Computed values

DD-PBE0 on HSE06 geometries predicts that In on Hf's site next to N on O's site in monoclinic HfO2 in P21/c (charge -1, spin 1/2, on the O site with 3 Hf at a mean 2.08 Å, about C1 symmetry, nucleus: Hf with 6 O at 2.04 to 2.25 Å and 1 N at 2.16 Å, 2.16 Å from the atom with the most spin) (remark: this charge is never the stable one; the isotropic part lacks core polarization) has an isotropic hyperfine coupling constant of ¹⁷⁷Hf of -22.9 MHz and a ¹⁷⁷Hf dipolar HFC A_dip (A∥ = A_iso + 2A_dip) of -0.62 MHz. PBEsol on HSE06 geometries gives the yttrium–yttrium complex (Y_Zr–Y_Zr) in ordered Hf₀.₅Zr₀.₅O₂ in Pc (polar orthorhombic phase, Hf and Zr in alternate (001) planes, charge -1, spin 1/2, about C1 symmetry, nucleus: Hf with 7 O at 2.09 to 2.25 Å, 2.1 Å from the atom with the most spin) (remark: this charge is never the stable one; the isotropic part lacks core polarization) an isotropic hyperfine coupling constant of ¹⁷⁷Hf of -14.5 MHz and a ¹⁷⁷Hf dipolar HFC A_dip (A∥ = A_iso + 2A_dip) of -0.42 MHz. DD-PBE0 on HSE06 geometries gives the aluminum–phosphorus complex (Al_Si–P_Si) in hafnon (HfSiO₄) (charge +1, spin 1/2, about Cs symmetry, nucleus: Hf with 8 O at 2.10 to 2.33 Å, 2.33 Å from the atom with the most spin) (remark: the isotropic part lacks core polarization) an isotropic hyperfine coupling constant of ¹⁷⁷Hf of -10.8 MHz and a ¹⁷⁷Hf dipolar HFC A_dip (A∥ = A_iso + 2A_dip) of -0.54 MHz.